* AlNi [Pm-3m, cubic], decohesion at a (110) layer of copper atoms substituting for nickel, Cu coverage 2.16 nm⁻², i.e. 1 per 4 surface primitive cells, neutral supercell, 2.02 Å interplanar spacing at the cut, both fracture faces terminated by Ni and Al: PBEsol on rescaled r2SCAN geometries (remark: not checked against measurements) change in rigid work of separation per Cu atom relative to the pure crystal -0.39 eV, critical stress σ<sub>c</sub> for rigid cleavage, estimated at the r²SCAN peak-stress opening 26.0 GPa, estimated change in peak cohesive stress (σ<sub>max</sub> − σ<sub>max</sub>,pure)/σ<sub>max</sub>,pure at the r2SCAN peak-traction opening -3.8 %